YAgAl in P6̄2m by PET-MAD-S 1.6 (machine-learned potential) -> mean atomic volume 21.4 Å3/atom